- TmCd (Pm-3m), constrained to the TmZn lattice: PBEsol calculated band-gap energy 0.0 eV
- NbMoSe2Te2 (P-6m2), (0001) biaxial strain, ε = +2%: optB88-vdW volume per atom 26 Å³ per atom
- AlGa3O6 (R3): SevenNet-l3i5 (machine-learned potential) volume per atom 10 Å³ per atom
- ordered In0.5Al0.5P0.5As0.5 (R3m): PBEsol volume per atom 24 Å³ per atom
- Hf4CN3 (Cmmm), +1.5% uniaxial strain along [010]: PBE density of states within about 0.2 eV of the Fermi energy 0.242 states/eV per atom
- Fe2PtNi (Cmmm), -3% biaxial strain in the (010) plane, other dimensions held: PBEsol density of states within about 0.2 eV of the Fermi energy 0.661 states/eV per atom, electron spin polarization in an energy window around E_F -21.71 %, highest spin magnetic moment among all atomic sites 2.566 μ_B, energy relative to the unstrained structure 40.32 meV/atom, mean in-plane stress σ_∥ (positive = tensile) -18.22 GPa
- In3PSb2 (I4/mmm), +1.6% [001] uniaxial strain: PBE ⟨ε_⊥⟩ -0.426 %
- body-centered cubic Ta: RPBE density of states within about 0.2 eV of the Fermi energy 1.373 states/eV per atom, mean magnitude of the group velocity on the Fermi surface 5.720 10⁵ m/s
- Zr2Ti2VN5 (R-3m), (0001) biaxial strain, ε = +1.6%: LDA calculated band-gap energy 0.0 eV
- CdSnO2 (P4mm): LDA formation energy from the elements -1.2 eV per atom
- CuAu-ordered Al0.5Ga0.5N, +2% biaxial strain in (001), no Poisson relaxation: HSE06@PBE calculated band-gap energy 3.8 eV
- WMoTe4 (P-6m2), +1.5% biaxial strain in the (0001) plane: rev-vdW-DF2 volume per atom 26 Å³ per atom
- ordered W0.5Mo0.5N (Pmm2), (010) biaxial strain, ε = -1%: LDA longest N bond length in the first coordination shell 2.187 Å, lattice strain Δd/d_0 of the (010) planes 0.726 %
- InScO3 (P63/mmc): PBEsol volume per atom 13 Å³ per atom
- ellisite (Tl3AsS3) (R3m): PBEsol formation energy from the elements -0.3 eV per atom
- Ba2Pd4PSi3 (P4mm): PW91 (remark: doubtful: it includes the strain energy of another functional's geometry) formation energy from the elements -0.7 eV per atom
- TiSiC2 (P63mc), +2.25% shear strain between [1-100] and [0001]: PBEsol calculated E_g (direct) 0.973 eV
- TiTaAg2 (P4/mmm): PBE formation energy from the elements 0.2 eV per atom
- SnGe5Si2 (R3m), at 1.5 GPa: GFN1-xTB (tight binding) volume per atom 24 Å³ per atom
- ThAu (Cmcm), (001) biaxial strain, ε = +3%: PBEsol density of states within about 0.2 eV of the Fermi energy 1.043 states/eV per atom, energy relative to the unstrained structure 13.85 meV/atom, mean in-plane stress σ_∥ (positive = tensile) 2.693 GPa
- ordered Sn0.5Si0.5O2 (Cmmm), -1% [100] uniaxial strain: LDA volume per atom 10 Å³ per atom
- ScFeBC (P4mm): PBEsol unit-cell edge length a 3.349 Å, cell length c 7.530 Å, volumetric mass density 4.861 g/cm³, average nearest-neighbour interatomic distance 1.833 Å
- SrTiSi2 (Pmc21), under an applied pressure of 8 GPa: PET-OMAD-S (machine-learned potential) volume per atom 19 Å³ per atom
- HfCoSi (F-43m), -2.25% biaxial strain in (110), no Poisson relaxation: PET-OMat-S (machine-learned potential) energy relative to the unstrained structure 17.41 meV/atom, mean in-plane stress σ_∥ (positive = tensile) -8.003 GPa